DFT results

Compound & Space group & Theory & Remark & Result \\
\hline
LaPtGe$_2$ & #63 & SevenNet-0 (machine-learned potential) & - & G$_{Hill}$ 16.80 GPa; Young's modulus (Voigt–Reuss–Hill average) 47.52 GPa; Poisson's ratio (Hill) 0.414; v$_L$ (polycrystal) 3.529 km s⁻¹; v$_t$ (polycrystal) 1.349 km s⁻¹; Debye temperature derived from elastic moduli 163.7 K \\
TiWPtSi$_3$ & #38 & PET-OMat-S (machine-learned potential) & - & G$_{Hill}$ 54.54 GPa; Young's modulus (Voigt–Reuss–Hill average) 146.7 GPa; Poisson's ratio (Hill) 0.345; v$_L$ (polycrystal) 4.894 km s⁻¹; v$_t$ (polycrystal) 2.379 km s⁻¹; Debye temperature derived from elastic moduli 325.0 K \\
YRhH$_6$ & #166 & r2SCAN & - & G$_{Hill}$ 48.40 GPa; Young's modulus (Voigt–Reuss–Hill average) 121.3 GPa; elastic constant C$_{11}$ 167.2 GPa; elastic constant C$_{12}$ 45.00 GPa; elastic constant C$_{13}$ 45.47 GPa \\
Hf$_2$MoIn & #123 & MACE-MPA-0 (machine-learned potential) & - & G$_{Hill}$ 60.97 GPa; Young's modulus (Voigt–Reuss–Hill average) 160.2 GPa; elastic constant C$_{11}$ 240.1 GPa; elastic constant C$_{12}$ 91.00 GPa; elastic constant C$_{13}$ 115.7 GPa; elastic constant C$_{33}$ 173.1 GPa \\
CdAs2S4 & R-3m & PET-MAD-S 1.6+D3(BJ) (machine-learned potential) & - & G$_{Hill}$ 18.98 GPa; Young's modulus (Voigt–Reuss–Hill average) 49.75 GPa; elastic constant C$_{11}$ 94.73 GPa; elastic constant C$_{12}$ 54.95 GPa; elastic constant C$_{13}$ 21.42 GPa; elastic constant C$_{33}$ 48.41 GPa \\
Pt$_3$CuNi$_4$ & #25 & MACE-MPA-0 (machine-learned potential) & - & G$_{Hill}$ 74.71 GPa; Young's modulus (Voigt–Reuss–Hill average) 200.4 GPa; Poisson's ratio (Hill) 0.341; v$_L$ (polycrystal) 4.695 km s⁻¹; v$_t$ (polycrystal) 2.304 km s⁻¹; Debye temperature derived from elastic moduli 327.4 K \\
InZr$_4$SiC$_2$ & P-6m2, #187 & SevenNet-l3i5 (machine-learned potential) & - & G$_{Hill}$ 61.64 GPa; Young's modulus (Voigt–Reuss–Hill average) 160.3 GPa; elastic constant C$_{11}$ 219.6 GPa; elastic constant C$_{12}$ 95.82 GPa; elastic constant C$_{13}$ 92.18 GPa; elastic constant C$_{33}$ 203.7 GPa \\
In$_4$NPAs$_2$ & #156 & GFN1-xTB (tight binding) & - & G$_{Hill}$ 11.12 GPa; Young's modulus (Voigt–Reuss–Hill average) 31.33 GPa; elastic constant C$_{11}$ 78.66 GPa; elastic constant C$_{12}$ 46.30 GPa; elastic constant C$_{13}$ 40.57 GPa; elastic constant C$_{33}$ 102.3 GPa \\
AsInS$_2$ & #160 & PET-OMAD-S (machine-learned potential) & doubtful: it relaxed to a cell whose proportions differ from the given one's by over 8% & G$_{Hill}$ 19.60 GPa; Young's modulus (Voigt–Reuss–Hill average) 49.78 GPa; elastic constant C$_{11}$ 67.35 GPa; elastic constant C$_{12}$ 25.48 GPa; elastic constant C$_{13}$ 22.88 GPa; elastic constant C$_{33}$ 50.84 GPa \\
Pb$_3$STe$_2$ & #164 & r2SCAN & - & G$_{Hill}$ 26.99 GPa; Young's modulus (Voigt–Reuss–Hill average) 67.82 GPa; Poisson's ratio (Hill) 0.256; v$_L$ (polycrystal) 3.233 km s⁻¹; v$_t$ (polycrystal) 1.851 km s⁻¹ \\
rock-salt YO & - & PET-OMat-S (machine-learned potential) & - & G$_{Hill}$ 83.34 GPa; Young's modulus (Voigt–Reuss–Hill average) 204.2 GPa; elastic constant C$_{11}$ 285.3 GPa; elastic constant C$_{12}$ 42.90 GPa; elastic constant C$_{44}$ 64.60 GPa; Poisson's ratio (Hill) 0.225 \\
Sc2NiAl3 & R-3m & MACE-MPA-0 (machine-learned potential) & - & G$_{Hill}$ 64.49 GPa; Young's modulus (Voigt–Reuss–Hill average) 161.2 GPa; elastic constant C$_{11}$ 189.1 GPa; elastic constant C$_{12}$ 63.65 GPa; elastic constant C$_{13}$ 64.63 GPa; elastic constant C$_{33}$ 204.2 GPa \\